compound	case	method	remark	result
α-cristobalite SiO2(101) with 4.9 Q³ silanols/nm²	C atom (in C6H18N3Sn; bonded to 3 H and N; one of 6 alike) of the adsorbed product of the step O-H* + Sn(NMe2)4 → O-Sn(NMe2)3* + HNMe2, surface coverage 0.61 nm⁻²	PBEsol ΔSCF on r2SCAN+rVV10 geometries	not checked against measurements; the product may have lower forms	ΔBE(C 1s) relative to C bound to 3 H and N in TDMASn vapor 0.39 eV
clean Ru(0001)	C atom (in CO; bonded to O, and to Ru of the surface) of reacted COS (split into CO (on Ru) and S (on Ru)), surface coverage 0.99 nm⁻²	r2SCAN ΔSCF on r2SCAN+rVV10 geometries	not checked against measurements; other products may be lower	C 1s core-electron binding energy shift (ΔCEBE) from the C with bonded neighbours O and S in COS vapour, once the pre-adsorption work function is added to the surface value -4.76 eV; initial-state part of the C 1s shift (relative to C bonded to O and S in gaseous COS, after adding the adsorbate-free surface's work function) -0.96 eV; final-state (screening) part of the C 1s shift (relative to C bonded to O and S in gaseous COS, after adding the adsorbate-free surface's work function) -3.80 eV
(-111)-oriented monoclinic HfO2 after surface hydroxylation (2.3 × 10¹⁴ terminal and 2.3 × 10¹⁴ bridging OH groups/cm²)	C atom (in C10H24MoN3; bonded to N and 3 C; C-N 1.44 Å, C-C 1.53 to 1.54 Å) of the adsorbed product of the step O-H* + Mo(NtBu)2(NMe2)2 → O-Mo(NtBu)2(NMe2)* + HNMe2, surface coverage 0.76 nm⁻²	HSE06 ΔSCF on r2SCAN+rVV10 geometries	not checked against measurements; the product may have lower forms	core-level C 1s binding-energy shift (relative to C bonded to N and 3 C in gaseous Mo(NtBu)2(NMe2)2) 0.39 eV